First-principles data

[r2SCAN] FeNi3Al4 [Im-3m]: net magnetic moment = 0.2 μB per atom
[r2SCAN+rVV10] Co2Sb2Se5 [P2_1/m, #11]: largest atomic moment = 1.90 μB, magnetisation = 0.00 T, lead of parallel spins over the best other order = -102 meV per magnetic atom
[r2SCAN] Ge3Se4 [P-3]: density = 4.51 g/cm³, energy above competing phases = 1 meV/atom, cohesive energy = 3.38 eV/atom
[r2SCAN+rVV10] Lu2MnO3CN2 (11-22) [P-6m2, #187]: surface energy = 1.4 J/m²
[r2SCAN+U+rVV10] Fe3O4(OH)·2H2O [Cc]: density = 3.99 g/cm³, energy above competing phases = 67 meV/atom
[r2SCAN] SnBaSb2S6 [P2_1/c, #14]: volume = 26 Å³ per atom
[r2SCAN+U] silver hafnium vanadium oxide Ag2HfVO5 [Pbcn, #60]: density = 5.96 g/cm³, energy above competing phases = 128 meV/atom
[r2SCAN+U+rVV10] TiBiSiO5 [C2/c, #15]: calculated least direct gap = 0.86 eV
[r2SCAN] pyrochlore bismuth ruthenium oxide: formation energy = -1.2 eV per atom
[r2SCAN+rVV10] BiSb2S5 [Imm2, #44]: net magnetic moment = 0.0 μB per atom
[r2SCAN+U] titanium vanadium oxide Ti2V9O12 [C2, #5]: density = 5.18 g/cm³, energy above competing phases = 46 meV/atom
[r2SCAN] Co3C [Pnma], (001) surface: work function = 4.8 eV
[r2SCAN] strontium iron ruthenium oxide Sr2FeRuO6 [Fm-3m, #225]: formation energy = -2.2 eV per atom
[r2SCAN+U+rVV10] Zn2MnSnO6 [R3]: net magnetic moment = 0.3 μB per atom
[r2SCAN] Ti6AsSe8 [R-3, #148]: largest atomic moment = 0.51 μB, magnetisation = 0.00 T, size of the spin polarisation at Fermi level = 0.00 %, lead of parallel spins over the best other order = -17 meV per magnetic atom
[r2SCAN] iron gallium germanide FeGa2Ge [P2_1/c, #14]: density = 7.15 g/cm³, cohesive energy = 3.54 eV/atom, states at Fermi level = 0.097 per eV per atom